Simulation summary

In the lab, HfO2 (monoclinic, P21/c) shows a formation enthalpy of -1144.7 kJ/mol (298 K). At the PBE level, HfO2 (P42/nmc) (remark: doubtful: it includes the strain energy of another functional's geometry) shows a formation energy from the elements of -3.57 eV per atom. At the LDA level, HfSi2 (P6/mmm) shows a formation energy from the elements of -0.23 eV per atom. At the optB86b-vdW level, ScGaN$_2$ (No. 156) (remark: doubtful: it includes the strain energy of another functional's geometry) shows a formation energy from the elements of -1.15 eV per atom. At the r2SCAN+rVV10 level, Sn$_3$Pt$_4$Si$_3$ (No. 187) (remark: doubtful: it includes the strain energy of another functional's geometry) shows a formation energy from the elements of -0.39 eV per atom. According to PET-OMat-S (machine-learned potential), Gd$_2$GeSi (No. 38) has a formation energy from the elements of -0.80 eV per atom. According to PET-MAD-S 1.6 (machine-learned potential), Re$_2$S$_3$Se (No. 6) (remark: doubtful: it includes the strain energy of another functional's geometry) has a formation energy from the elements of -0.38 eV per atom. According to PW91, TiHfSr$_2$O$_6$ (No. 38) (remark: doubtful: it includes the strain energy of another functional's geometry) has a formation energy from the elements of -3.25 eV per atom. According to r2SCAN, Mo$_2$Ti$_2$CN (No. 119) has a formation energy from the elements of -0.66 eV per atom. According to SevenNet-l3i5 (machine-learned potential), Zn$_2$MgS$_3$ (No. 44) has a formation energy from the elements of -1.01 eV per atom. According to PBE+U, K2NaCr8O17 (Cm) has a formation energy from the elements of -2.03 eV per atom. According to r2SCAN+rVV10, VGaS$_2$Se$_2$ (No. 187) (remark: doubtful: it includes the strain energy of another functional's geometry) has a formation energy from the elements of -0.50 eV per atom. According to PBEsol, AlGa$_3$In$_2$Sb$_6$ (No. 25) has a formation energy from the elements of -0.09 eV per atom.